Simulation summary

| crystal | symmetry | system | theory | remark | result |
|---|---|---|---|---|---|
| gas-phase dissociation SiF(NMe2) → SiF + NMe2 | - | - | CCSD(T)//ωB97X-D3(BJ) | not checked against measurements | 0 K bond dissociation energy 4.22 eV |
| Al(C2H5)3 adsorbed on Al/Ir-terminated IrAl(110) | - | - | detailed balance with unit sticking on optB88-vdW//rev-vdW-DF2 | the same calculation in rev-vdW-DF2 missed its lab check on binding energies; a bond is so stretched that an adsorbate may be little more than its pieces; some starts fell apart, so it may be short-lived | desorption rate constant at 200 °C, log10(k/s⁻¹) -2.2; desorption rate constant at 300 °C, log10(k/s⁻¹) 1.4; desorption rate constant at 400 °C, log10(k/s⁻¹) 3.9 |
| gaseous SiH2FBr | - | name: bromofluorosilane | CCSD(T)//ωB97X-D3(BJ) | not checked against measurements | AEA 0.04 eV; vertical detachment energy (VDE) of the anion 2.34 eV |
| OH-terminated amorphous HfO2 (6.7 OH nm⁻²) | - | reaction O-H* + HfI4 → O-HfI3* + HI at a full inhibitor layer of (dimethylamino)trimethylsilane (bound by SiMe3(NMe2) + H* → SiC3H9* + C2H7N; 2.5 per nm²), 1.19 nm² cell, gas at 10 Pa | transition-state theory on rev-vdW-DF2//r2SCAN+rVV10 | not checked against measurements; one patch of a glass that a learned potential made; with estimated vibrations | base-10 logarithm of the unimolecular rate constant from the adsorbed state in s⁻¹ at 250 °C -0.2 |
| aqueous half-reaction [Co(OH)4(H2O)2]⁻ + H⁺ + e⁻ ⇌ [Co(OH)3(H2O)]⁻ + 2 H2O | - | - | LC-ωPBE-D3(BJ)/SMD//B3LYP-D4 with no outer waters | the same calculation in ωB97M-V/SMD missed its lab check; the method's mean absolute error on like measurements is 0.44 V | E⁰ vs. standard hydrogen electrode 1.87 V |
| Si(110):H with one H on every top-layer Si atom, after uptake of 1.6 HF per nm² | - | 1.25 nm² cell | r2SCAN+rVV10 | a rebuilt layer, which a real surface needn't reach | mean net atomic charge (Bader) before modification, surface Si that gains 1 added H neighbours 0.33 e; mean QTAIM (Bader) atomic charge of surface Si in the modified surface, 1 added H attached 1.03 e; initial mean bond distance to back-bonded Si neighbours, intact bonds, for surface Si that takes up 1 added H 2.350 Å; final mean length of surviving Si–Si back bonds at surface Si coordinated by 1 added H 2.343 Å |
| oxygen interstitial defect in a-In-Ga-O, In/Ga = 1/1 | - | at a site where it rests at charge 0 as a peroxide ion, with O bonded to Ga at 1.93 Å, Ga at 1.94 Å, and O bonded to Ga at 1.98 Å, In at 2.15 Å | DD-PBE0 | a learned potential made the glass; not checked against measurements, and a related check on crystals missed; a single hole may be bound too weakly; one site in one model; includes a lasting rearrangement of the glass | U_eff -0.29 eV |
| MoOF4 + SiH2Cl2 → MoH(O)F3 + SiHCl2F (gas-phase ligand exchange) | - | - | transition-state theory with Eckart tunneling on PW6B95-D3(BJ)//ωB97X-D3(BJ) | not checked against measurements | common logarithm of the high-pressure limiting rate coefficient in cm³ molecule⁻¹ s⁻¹ at 100 °C -24.5; common logarithm of the high-pressure limiting rate coefficient in cm³ molecule⁻¹ s⁻¹ at 200 °C -22.4; common logarithm of the high-pressure limiting rate coefficient in cm³ molecule⁻¹ s⁻¹ at 300 °C -21.1; common logarithm of the high-pressure limiting rate coefficient in cm³ molecule⁻¹ s⁻¹ at 400 °C -20.1 |
| methylated a-SiO2 slab modeling SiOCH, bearing 2.8 Si-CH3 groups and 1.4 OH groups per nm² | - | reaction Ru(tmm)(CO)3 → Ru(tmm)(CO)2* + CO (Ru(tmm)(CO)3 = tricarbonyl(trimethylenemethane)ruthenium) at a full inhibitor layer of HCOOH (bound by HCOOH + OH* → CHO2* + H2O; 1.4 per nm²), less one molecule per cell,, 1.45 nm² cell, gas at 10 Pa | transition-state theory on optB88-vdW//r2SCAN+rVV10 | not checked against measurements; an unconfirmed saddle; one patch of a glass that a learned potential made; the slab may have a lower form; with estimated vibrations | activation energy of the reaction from the adsorbed state, from the local Arrhenius slope at 250 °C 1.69 eV; base-10 logarithm of the unimolecular rate constant from the adsorbed state in s⁻¹ at 250 °C -3.2; log10(k_rev/s⁻¹) at 250 °C 9.4; log10 of the reactive sticking probability at 250 °C -15.3 |
| InGaZnO4 | P2/m | defect pair of a vacant O site and substitutional Mg on the Zn site, with its cations ordered, on the O site with 3 In + 1 Zn neighbours at a mean 2.12 Å, net spin 0 μB at charge +2 and 1 μB at charge +1 | HISS + one-dimensional multiphonon theory with HSE06 coupling | one charge is never the lowest (negative U); the pair isn't bound at some charges; from an extrapolated curve; near or past the s-wave limit, so it only shows fast capture; such values missed their lab check badly, and real capture can be far faster | electron-capture cross section of the +2 charge state at 300 K, direct multiphonon process 3.1e-12 cm² |
| appearance of F⁺ from gaseous FeF(CO) under electron impact (co-products: Fe(CO) + 2 e⁻) | - | - | r2SCAN-D4//ωB97X-D3(BJ) | not checked against measurements; a ground state's spin is unsure | minimum energy thermochemically required for the reaction at 0 K 23.28 eV |
| O vacancy near the interface of orthorhombic Hf0.5Zr0.5O2(100) on amorphous SiO2 | - | 0.3 Å into the orthorhombic Hf0.5Zr0.5O2 from interface 1, total charge 0, reaction: the O vacancy + H2 → 2 H on its cations | r2SCAN | one path at one site in one model; the bonds that change differ from those named; not checked against measurements | transition-state energy relative to the isolated neutral site and gas-phase H2 1.38 eV; energy change from the isolated neutral site and gaseous H2 to the final state -0.34 eV |
| WN | Pm-3m | F diffusing interstitially, at rest F takes a site of N and pushes that atom out, under 1 bar of F2, as if the solution stayed dilute and no compound formed | r2SCAN+rVV10 + harmonic transition-state theory on rescaled r2SCAN geometries and vibrations | not checked against measurements; the lowest interstitial has a host atom off its site, which may take a high barrier to reach; in the undisturbed crystal it would dissolve less, bind to vacancies much more strongly and perhaps move faster; a lower path may have been missed; reaching this path from the most stable site may cost more; beyond the dilute limit, so only a formal value | log10 P (permeability in atoms/m/s, T = 100 °C) -29.2; log10 P (permeability in atoms/m/s, T = 400 °C) -8.3; log10 P (permeability in atoms/m/s, T = 800 °C) 1.5 |
| gaseous CF2I⁺ | - | singlet, cation of: difluoroiodomethyl radical | ωB97X-D3(BJ) | - | q_Hirshfeld(C) 0.31 e; partial charge per F atom (Hirshfeld) 0.09 e; q_Hirshfeld(I) 0.51 e |
| the fourth intermediate in the aqueous cleavage of the Si-O bond of Si(OH)F2-OSiH3 (a cluster model of SiO2) by F⁻ | - | 6 further explicit waters, etchant at 1 mol/L, associative path; at this point: adduct | ωB97M-V/SMD//B3LYP-D4 | - | Wiberg bond index (WBI) for the Si-O bond to the departing group 0.33; partial charge on the central Si from IAO population analysis 1.93 e; intrinsic atomic orbital (IAO) charge of the departing oxygen -0.85 e |
| amorphous In-Ga-Zn oxide (In:Ga:Zn = 3:1:2) | - | O atom (neighbours In at 2.05 Å (which has 6 O), In at 2.11 Å (5 O), In at 2.20 Å (6 O)), defect-free, quenched sample 3, 1 eV broadening, energy scale calibrated to ZnO's measured peak | r2SCAN with half a core hole | not checked against measurements; a learned potential made the glass | O K-edge absorption cross section at the 1st of 2 peaks 1.26 Mb; peak absorption cross section at the oxygen K edge (2nd peak out of 2) 0.89 Mb |